First-principles data

* Ti-Ni-Al compound TiNiAl (P-62m, hexagonal): r2SCAN meta-GGA density ρ 5.33 g/cm^3, energy relative to competing phases -4 meV/atom, cohesion energy 4.89 eV atom⁻¹, DOS at the Fermi level 0.52 per eV per atom
* hafnium manganese silicide HfMnSi2 (Pbam, orthorhombic): r2SCAN meta-GGA density ρ 8.37 g/cm^3, energy relative to competing phases -20 meV/atom, cohesion energy 5.35 eV atom⁻¹, DOS at the Fermi level 0.23 per eV per atom
* sodium cadmium antimonide NaCdSb (P63/mmc, hexagonal): HSEsol atomic volume 27.7 Å3/atom
* Bi3O2Se3 (I4/mmm): r2SCAN+rVV10 total magnetic moment per atom 0.00 μB/atom
* La2PdIn8 (P4/mmm): r2SCAN meta-GGA B0 62 GPa
* GaO(OH) (Cm): r2SCAN meta-GGA highest piezoelectric coupling k² for thickness-shear vibration 1.6 %, largest thin-film transverse piezoelectric coefficient e31,f 0.49 C/m², max. harvester FoM e31,f²/ε 2.1 GPa
* potassium manganese gallium arsenide KMnGa2As (P4/mmm, tetragonal): r2SCAN meta-GGA largest local moment 3.98 Bohr magnetons, spontaneous magnetization 0.00 T, spin polarization ratio at the Fermi energy (absolute value) 0.0 %, lowest energy among non-FM spin configurations, referenced to FM -327 meV per magnetic atom
* cesium gold fluoride CsAu2F7 (C2/c, monoclinic): r2SCAN meta-GGA density ρ 6.08 g/cm^3, energy relative to competing phases 43 meV/atom, cohesion energy 2.97 eV atom⁻¹